DFT results

Task: estimate the PBE0-D3(BJ)//ωB97X-D3(BJ) result for gaseous SF5 (name: sulfur pentafluoride) (remark: not checked against measurements).
Answer: IE_v 11.65 eV, vertical electron affinity 2.26 eV and vertical detachment energy of the anion 5.09 eV

Q: What does DFT-r2SCAN give for polar orthorhombic (Pca21) HfO2 with Sc on 18.8% of the cation sites and compensating vacancies on 4.69% of the O sites (stress-free, Hf26Sc6O61 SQS supercell, one configuration) (remark: not checked against measurements; the polar phase is strongly distorted; a more distorted form of the stress-free polar phase is lower)?
A: The B_VRH is 199 GPa and the isotropic aggregate shear modulus, (GV + GR)/2 is 86 GPa.

Task: estimate the r²SCAN+rVV10 result for polar orthorhombic (Pca21) HfO2 with Gd on 6.25% of the cation sites and compensating vacancies on 1.56% of the O sites (one Hf30Gd2O63 quasi-random supercell as a single-domain (111) film, equibiaxial strain of -2%, Voigt axes set with 1 on the long axis and 3 on the polarization vector counted from the fluorite structure) (remark: not checked against measurements).
Answer: effective piezoelectric coefficient d33,f of a clamped film along the film normal -3.28 pm/V

Task: estimate the r²SCAN on r²SCAN+rVV10 geometries result for the reaction La-O + NH3 → La-NH2 + H-O of one molecule with one La-O bond in vitreous LaAlO3 (at one typical 2.59 Å bond of the attacked LaO7 unit, leaving-group O attached to 1 Al and 3 La, its other bonds at 92°, 99° and 102° to this one) (remark: the same calculation in r2SCAN+rVV10 missed its lab check on reaction energies; a learned potential made the glass; other bonds change too; the search is unsure in glasses with a metal).
Answer: ΔrE relative to the infinitely separated molecule and glass, negative if exoergic 1.61 eV

Task: estimate the transition-state theory on rev-vdW-DF2//r²SCAN+rVV10 result for bis(cyclopentadienyl)ruthenium adsorbed on a full inhibitor layer of ethanol (bound by EtOH → C2H5O* + ½ H2; 4.7 per nm²), less one molecule per cell, on pristine Cu(111) (at a gas pressure of 10 Pa, in a 1.48 nm² simulation cell) (remark: not checked against measurements; with estimated vibrations).
Answer: log10 of the equilibrium fractional coverage by the intact molecule at 250 °C, ignoring reactions -8.6

Q: What does transition-state theory with Eckart tunneling on PW6B95-D3(BJ)//ωB97X-D3(BJ) give for the gas-phase reaction Ru(C2H5)Cp(CO) + Si(OH)(CH3)(OSiH3)2 → RuH(OSi(CH3)(OSiH3)2)(C2H5)Cp(CO) (second reactant: a molecular model of a silanol beside a methyl; surface modeled: a low-k organosilicate) (remark: not checked against measurements)?
A: The log10 of the high-pressure-limit rate constant (cm³ molecule⁻¹ s⁻¹) at 100 °C is -28.1, the log10 of the high-pressure-limit rate constant (cm³ molecule⁻¹ s⁻¹) at 200 °C is -25.8, the log10 of the high-pressure-limit rate constant (cm³ molecule⁻¹ s⁻¹) at 300 °C is -24.3 and the log10 of the high-pressure-limit rate constant (cm³ molecule⁻¹ s⁻¹) at 400 °C is -23.2.

Q: What does transition-state theory on r²SCAN-D4//PBE0-D3(BJ) give for the gas-phase reaction SiHCl3 + NH3 → SiCl3(NH2) + H2 (remark: not checked against measurements; the barrier from the reactants' complex may be much higher)?
A: The base-10 logarithm of the per-molecule reaction rate in s⁻¹ at 200 °C and p(co-reactant) = 100 Pa is -12.7, the base-10 logarithm of the per-molecule reaction rate in s⁻¹ at 300 °C and p(co-reactant) = 100 Pa is -10.0 and the base-10 logarithm of the per-molecule reaction rate in s⁻¹ at 400 °C and p(co-reactant) = 100 Pa is -8.1.

Q: What does ωB97M-V/SMD//B3LYP-D4 give for the intermediate in the aqueous cleavage of the B-O bond of [BF(OH)2-OH]⁻ by HF (3 further explicit waters, etchant at 1 mol/L, dissociative path; at this point: with the bond broken and nothing in its place)?
A: The central B atomic charge (IAO) is 1.05 e and the IAO charge on the leaving O is -0.87 e.

Q: What does transition-state theory on ωB97M-V//r²SCAN+rVV10 give for the reaction O-H* + MoO2Cl2 → O-MoO2Cl* + HCl at a full inhibitor layer of butylphosphonic acid (bound by BuPO3H2 + OH* → PC4H10O3* + H2O; 3.4 per nm²), less one molecule per cell, on amorphous TiO2 film surface with an areal OH density of 4.1/nm² (at a gas pressure of 10 Pa, in a 1.46 nm² simulation cell) (remark: not checked against measurements; a lower path may exist; an unconfirmed saddle; one patch of a glass that a learned potential made; the reference layer relaxed to a lower form; the separated products may be too high; with estimated vibrations)?
A: The lg(r_net / s⁻¹) per site, competing pathways excluded, T = 250 °C is -8.7, the lg(r_net / s⁻¹) per site, competing pathways excluded, T = 400 °C is -6.3 and the lg(r_net / s⁻¹) per site, competing pathways excluded, T = 550 °C is -4.9.

Task: estimate the HISS result for self-trapped holes (peroxide, charge state +2) in amorphous In-Zn-O (In:Zn = 1:3) (within a few angstroms of a valence-band-edge oxygen atom, originally with zinc neighbors at 1.91, 1.93, 1.97 and 2.18 Å) (remark: a learned potential made the glass; not checked against measurements, and a related check on crystals missed; one site in one model).
Answer: (2+/0) thermodynamic transition level below the conduction band edge 1.57 eV and (2+/0) thermodynamic transition level above the valence band edge 1.38 eV

Q: What does HSE06+D3(BJ) give for an O vacancy in the near-interface region of amorphous HfO2 on a single WS2 layer (interface 1, depth 1.1 Å into a-HfO2, 2 hafnium neighbors) (remark: one site in one model; one charge is only metastable; the defect moves or rebonds away from this site; a lower structure may be missing; this method missed its lab check; includes rebonding)?
A: The vertical level above valence band of monolayer WS2 (charge +1 to +2) is 1.19 eV and the ΔQ between the relaxed geometries of charge states +2 and +1 is 14.3 amu^½ Å.

Q: What does HSE06 + transition-state theory with r²SCAN prefactors give for H interstitial in amorphous In-Ga-Zn-O (In:Ga:Zn = 1:2:1) (N = 171 atoms, sample 5) (remark: a learned potential made the glass; the activation energy is too high, to judge by measurements; the highest saddle's energy is only estimated)?
A: The diffusion activation energy of the defect (charge state +1, 100–400 °C) is 1.10 eV and the lg(D0 / cm² s⁻¹), charge state +1, Arrhenius fit over 100–400 °C is -1.7.

Q: What does r²SCAN with semicore states give for an O atom (bonded to 3 In and 1 Ga at 1.85 to 2.23 Å) in amorphous oxide with a metal composition of In:Ga:Zn = 10:1:1 (defect-free, melt-quenched sample 4) (remark: such values missed their lab check; a learned potential made the glass)?
A: The ¹⁷O quadrupolar coupling constant C_Q is 2.08 MHz.

Task: estimate the LAK on r²SCAN geometries result for a Zn atom (with a share of the trapped electrons; neighbours O at 1.96, 2.01 and 2.07 Å; nearest metal In at 2.59 Å; 3.77 Å from the defect) at an O vacancy holding one H (charge -1; as H on metal; the missing O was bonded to 2 In and 2 Zn; nearest metals Zn at 1.9 Å, In at 1.9 Å, Zn at 2.3 Å, In at 2.6 Å and Zn at 3.7 Å) in amorphous oxide with a metal composition of In:Ga:Zn = 2:1:3 (remark: such values missed their lab check; a learned potential made the glass; it may ionize in a larger cell; metals trap two of the electrons, and in HSE06 such forms are almost never as stable as charge +1).
Answer: ⁶⁷Zn quadrupole coupling constant (C_Q) 15.2 MHz and quadrupole asymmetry parameter η 0.40

Task: estimate the DFT-r2SCAN result for an In atom (neighbours O at 2.10, 2.11 and 2.11 Å; nearest metal Zn at 2.74 Å; 2.06 Å from the defect) with the most spin in its sphere at an O vacancy holding one H (charge 0; as H on metal; the missing O was bonded to 2 In, 1 Ga and 1 Zn; nearest metals Zn at 1.6 Å, In at 2.1 Å, In at 2.7 Å, Ga at 3.2 Å and Zn at 3.5 Å) in amorphous InGaZnO4 of low density (5.53 g/cm³) (remark: not checked against measurements; a learned potential made the glass; this method's Ga and In couplings were 30 to 70% too small in two measured radicals; the isotropic part lacks core polarization; this form is never the stable one in HSE06).
Answer: ¹¹⁵In hyperfine tensor average (Axx + Ayy + Azz)/3 4945 MHz, A_min(¹¹⁵In) (hyperfine principal value of smallest magnitude) 4847 MHz, principal hyperfine parameter Aii of ¹¹⁵In (second largest in magnitude) 4850 MHz and strongest principal hyperfine coupling to the indium-115 nucleus 5138 MHz

Task: estimate the harmonic transition-state theory on optB88-vdW//rev-vdW-DF2 result for the elementary step Al(N(CH3)2)I* → AlI* + N(CH3)2* over γ-TiAl(110) with Al termination (remark: the same calculation in rev-vdW-DF2 missed its lab check on barriers).
Answer: log₁₀ of the forward rate constant kf (s⁻¹) at 200 °C 3.7, log₁₀ of the forward rate constant kf (s⁻¹) at 300 °C 5.4, log₁₀ of the forward rate constant kf (s⁻¹) at 400 °C 6.6 and log10 of the reverse rate constant in s⁻¹ at 300 °C, per site at unit coverages 9.0

Task: estimate the r²SCAN ΔSCF on r²SCAN+rVV10 geometries result for a surface Al atom (bonded to 6 Ru and 2 Al, and to W of the adsorbate; 0.3 Å below the adsorbate-free surface's top heavy atom) beside intact adsorbed WCl5 on clean (110)-oriented RuAl surface (adsorbate coverage of 1.00 per nm²) (remark: its lab check passed, but had no case like this; at best metastable, as a reacted form is lower; may include a change of magnetic state).
Answer: Al 2p3/2 core-level shift with respect to the substrate line -0.23 eV and relaxation contribution to the Al 2p3/2 chemical shift with respect to the substrate peak -0.11 eV

Q: What does r²SCAN+rVV10 give for Ca-substituted m-phase ZrO2 (P21/c) with a Ca cation fraction of 9.38% and a compensating O-vacancy fraction of 4.69% (stress-free, Zr29Ca3O61 SQS supercell, one configuration)?
A: The mean Z* of Ca is 2.51 e, the mean Z* of Zr is 5.21 e and the mean Z* of O is -2.60 e.

Q: What does r²SCAN with HSE06 band edges give for Cl on N's site in Si2ON2 (Cmc21)?
A: The maximum stable charge state is 2 e and the lowest value of q among the stable charge states is -2 e.

Q: What does DFT-PBEsol give for wurtzite-type ZnO with lithium substituted on 4.17% and indium on 4.17% of the cation sites (stress-free, Zn44Li2In2O48 SQS supercell, one configuration) (remark: the same calculation in HSE06 missed its lab check)?
A: The computed energy band gap (counting any defect levels) is 0.6 eV.

Q: What does rev-vdW-DF2 give for the band of the bend of OH bonded to two Hf (the lower in wavenumber of 2 such; 2 modes per cell) at the reacting site before the step O-H* + HfCl4 → O-HfCl3* + HCl on hydroxylated m-HfO2(-111) with 2.3 terminal and 2.3 bridging OH groups per nm² (simulation cell of 1.3 nm²) (remark: not checked against measurements)?
A: The absolute IR intensity A per cell (E-field perpendicular to the surface) is 49 km/mol.

Task: estimate the ωB97M-V/C-PCM//B3LYP-D4 result for the attack of OH⁻(aq) that breaks the Y–O bond of Y(OH)2(H2O)-OSi(OH)3 (a cluster representing yttrium silicate) (hydrolytic pathway, 1 M etchant, 3 added explicit waters) (remark: this method missed its lab check; includes the metal's uptake of water; the metal may hold too few waters; forms with a further bridge, which can be much lower, were left out).
Answer: G_rel of the reactant complex (RC) at 25 °C, with the infinitely separated reactants set to zero -108.1 kJ mol⁻¹, ΔGTS relative to the free reactants for Y–O bond scission at 25 °C -64.5 kJ mol⁻¹ and relative free energy of the product complex (PC) at 25 °C, with the sum of the isolated reactants set to zero -55.2 kJ mol⁻¹

Task: estimate the harmonic transition-state theory on RPBE//rev-vdW-DF2 result for Al(C2H5)Br2* dissociation to AlBr2* + C2H5* on Al3Ti(110)-Al.
Answer: log₁₀ of the forward rate constant kf (s⁻¹) at 200 °C 7.9, log₁₀ of the forward rate constant kf (s⁻¹) at 300 °C 8.7, log₁₀ of the forward rate constant kf (s⁻¹) at 400 °C 9.2, log10 of the reverse rate constant in s⁻¹ at 300 °C, per site at unit coverages 9.4 and log10 of the reaction probability per gas-surface collision at 300 °C -1.5

Task: estimate the HSE06+rVV10 on r²SCAN+rVV10 geometries result for a lone ruthenium (Ru) atom on free-standing pristine monolayer 1H-MoS2, lattice stretched 6% in both in-plane directions (remark: the same calculation in r2SCAN+rVV10 missed its lab check).
Answer: binding strength at the deepest site, measured from the isolated atom (positive if bound) 4.42 eV

Q: What does DFT-r2SCAN give for a Mg–H defect pair (Mg_Ga–H_i) in GaN (charge 0, Cs symmetry, local vibrational mode: the 3rd highest of 4, a bend or wag of H across its bond to N)?
A: The wave number within the harmonic approximation is 995 cm⁻¹.

Q: What does B2GP-PLYP-D3(BJ)//ωB97X-D3(BJ) give for the gas-phase dissociative electron attachment e⁻ + AlMe3(NCMe) → AlMe3⁻ + MeCN (NCMe: acetonitrile) (remark: not checked against measurements)?
A: The thermodynamic energy threshold E_thr at 0 K is 0.86 eV.

Q: What does PBEsol (partly with r²SCAN force constants) + T-matrix and Boltzmann transport give for interstitial Zn in zinc-blende GaP (F-43m) (charge +2, no free-carrier scattering, 1e20 defects/cm³) (remark: the same calculation in r2SCAN missed its lab check on dopants that give free carriers; the defect's scattering is probably a little low)?
A: The lattice thermal conductivity at 300 K with defect scattering from force-constant changes only (defect mass neglected) is 54.6 W/m-K.

Q: What does PBE0-D3(BJ) give for the gas-phase reaction WCl5(NMe2) → WCl5 + NMe2?
A: The d_reactant(W-N), leaving ligand is 1.934 Å, the cumulative Wiberg-Mayer bond order of the leaving ligand to the remaining fragment is 1.12, the compliance-based force constant of the bond that breaks is 377 N/m, the Bader charge of the leaving ligand in the reactant is -0.16 e and the electronic dissociation energy to frozen fragments is 325 kJ mol⁻¹.

Q: What does DFT-PBEsol give for off-center C on the Si site in Mo3Si (Pm-3n) (remark: not checked against measurements)?
A: The E_f − E_f,min for C sites, Mo-rich limit bounded by zero native defect formation energy is 0.00 eV, the E_f − E_f,min for C sites, Si-rich limit bounded by zero native defect formation energy is 2.31 eV and the E_f − E_f,min for C sites at mid-range chemical potentials is 0.45 eV.

Q: What does r²SCAN+rVV10 give for polar orthorhombic (Pca21) Hf0.5Zr0.5O2 with Y on 6.25% of the cation sites and compensating vacancies on 1.56% of the O sites ((111) epitaxial film, biaxial strain of +1%, alloy modelled by one Hf15Zr15Y2O63 SQS, spatially uniform switching via a tetragonal structure)?
A: The V/N_cation at the transition state is 34.04 Å^3 and the computed energy band gap (at the transition state) is 4.2 eV.

Task: estimate the DFT-HSE06 result for N on O's site next to interstitial H in HfSiO4 (I41/amd) (charge +1, spin 1/2, about C1 symmetry, nucleus: Si with 3 O at 1.60 to 1.61 Å and 1 N at 1.75 Å, 1.75 Å from the atom with the most spin) (remark: this charge is never the stable one; the isotropic part lacks core polarization).
Answer: isotropic part of the ²⁹Si hyperfine tensor 28.5 MHz and silicon-29 dipolar hyperfine coupling constant (A∥ − A_iso)/2 -0.31 MHz

Task: estimate the rev-vdW-DF2 result for the sublimation 2 Sn(Me)3(OH)(s) → Sn2C6H20O2(g) (chain structure, space group P21, an ordered model of a disordered crystal) (remark: this method missed its lab check on differences between like compounds; probably too high, as the crystal has no thermal expansion or disorder).
Answer: ΔS_subl (T = 298 K, P = 1 bar) 289 J/(mol K)